Computed values

1. an N dangling bond (backed by two Ga and one Al) near the interface of Si3N4 on the polar faces of Al0.25Ga0.75N, 1.0 Å into the Al0.25Ga0.75N from interface 2, the N face, (000-1), of Al0.25Ga0.75N against Si3N4, total charge +1, reaction: N-H + H on an anion → bare N + H2: HSE06 (remark: one path at one site in one model; the bonds that change differ from those named; the end was held apart, and is no minimum; the H2 is bound to the site; a lower spin state wasn't relaxed; not checked against measurements) FS energy vs. bare neutral DB, H2(g) and a hole at the Al0.25Ga0.75N VB edge -0.77 eV